Crystal & Symmetry & Case & Functional & Remark & Result \\
\hline
hexagonal MgSnN2 & P-6m2, No. 187 & - & GGA-PBE & doubtful & density of states within about 0.2 eV of the Fermi level 0.047 states/eV per atom \\
AlW2 & Fmmm & (001) surface, 19.6 Å film & BLYP & - & density of states within about 0.2 eV of the Fermi level 0.717 states/eV per atom \\
NiSi & - & (100) film, about 8 Å thick, with Ge for the outermost Si & LDA & - & density of states within about 0.2 eV of the Fermi level 0.558 states/eV per atom \\
monoclinic IrPtSi2 & P21/m, No. 11 & (001) surface plane, 18.3 Å film & GGA-PBE & - & density of states within about 0.2 eV of the Fermi level 0.240 states/eV per atom \\
CoFe & - & thin film exposing the (110) face, about 8 Å thick & GGA-PBE & - & density of states within about 0.2 eV of the Fermi level 0.674 states/eV per atom; spin polarisation near the Fermi level -54.57 %; largest spin moment on one atom 2.902 μB \\
orthorhombic TiMo & Cmmm, No. 65 & (010) surface plane, 11.6 Å film & GGA-PBEsol & - & density of states within about 0.2 eV of the Fermi level 1.161 states/eV per atom \\
rhombohedral Ag2Al5 & R-3m, No. 166 & (11-20) surface plane, 7.2 Å film & r²SCAN & - & density of states within about 0.2 eV of the Fermi level 0.312 states/eV per atom \\
monoclinic Cr3S4 & - & (001) surface plane, 16.2 Å film & GGA-PBEsol & - & density of states within about 0.2 eV of the Fermi level 0.448 states/eV per atom; spin polarisation near the Fermi level 16.42 %; largest spin moment on one atom 3.093 μB \\
orthorhombic NbWMoSi6 & Fmm2, No. 42 & - & r²SCAN & - & density of states within about 0.2 eV of the Fermi level 0.267 states/eV per atom \\
tetragonal RuNi & P4/mmm, No. 123 & (110) surface plane, 9.2 Å film & PW91 & - & density of states within about 0.2 eV of the Fermi level 1.593 states/eV per atom \\
tetragonal CuO & P42/mmc, No. 131 & (101) surface plane, 7.7 Å film & RPBE & - & density of states within about 0.2 eV of the Fermi level 0.722 states/eV per atom \\
cubic Au3Cd & Pm-3m, No. 221 & (111) surface plane, 9.7 Å film & PW91 & doubtful & density of states within about 0.2 eV of the Fermi level 0.298 states/eV per atom \\
rhombohedral CoCuSi4 & R-3m, No. 166 & (11-20) surface plane, 5.8 Å film & BLYP & - & density of states within about 0.2 eV of the Fermi level 0.524 states/eV per atom \\
FeCoNi & Imm2 & (010) surface, 3.5 Å film & GGA-PBE & - & density of states within about 0.2 eV of the Fermi level 1.523 states/eV per atom; spin polarisation near the Fermi level -78.29 %; largest spin moment on one atom 2.795 μB \\
HfZrSi2 & - & thin film exposing the (100) face, about 11 Å thick (on the ordered crystal's own axes), with Ti for the outermost Zr & r²SCAN & - & density of states within about 0.2 eV of the Fermi level 0.506 states/eV per atom \\
monoclinic NiCu5 & C2/m, No. 12 & (100) surface plane, 8.2 Å film & GGA-PBEsol & - & density of states within about 0.2 eV of the Fermi level 0.454 states/eV per atom \\